{"compound": "free-standing (001) slab of polar orthorhombic (Pca21) ZrO2 with 12 cation layers", "system": "[001] polar axis, 1×2 in-plane supercell, 1 extra O²⁻ on the positive surface and 1 missing from the negative surface per 53 Å²", "method": "r2SCAN+rVV10", "remark": "not checked against measurements", "longitudinal surface stress along the 5.06 Å edge of the surface cell (negative if compressive) [N/m]": 1.46, "in-plane surface stress normal to the 5.06 Å lattice vector (positive = tensile) [N/m]": 1.26, "magnitude of the surface stress f_xy (x along the 5.06 Å cell edge) [N/m]": 0.01}
{"compound": "freestanding (110)-oriented tetragonal Hf0.5Zr0.5O2 (P42/nmc) thin film with a thickness of 6 cation layers", "system": "indexed using lattice parameters 3.6, 3.6 and 5.2 Å, Hf planes alternating with Zr planes, 1 O-to-NH exchange(s) per 26 Å² on each of the two surfaces", "method": "r2SCAN+rVV10", "remark": "not checked against measurements; it may have no barrier to the lower form; only metastable", "longitudinal surface stress along the 5.06 Å edge of the surface cell (negative if compressive) [N/m]": 2.66, "in-plane surface stress normal to the 5.06 Å lattice vector (positive = tensile) [N/m]": 4.25, "magnitude of the surface stress f_xy (x along the 5.06 Å cell edge) [N/m]": 0.01}